Calculated properties

compound; space group; functional; density of states at the Fermi energy [per eV per atom]
V₄C₂N; C2/c, No. 15; r2SCAN; 0.533
AcRu₂Ge₂; I4/mmm, No. 139; r2SCAN; 0.325
MnFeCo₂; Fm3̄m, No. 225; r2SCAN; 0.39
Ta₆Ni₇Ir₂Pt₅; Cm, No. 8; r2SCAN; 0.40
Ni₉O₁₀; C2/m, No. 12; r²SCAN+U; 0.23
Ni₃SiAs₅; Pmn2₁, No. 31; r2SCAN; 0.302
NpIr2Ge2; P4/nmm; r2SCAN; 0.53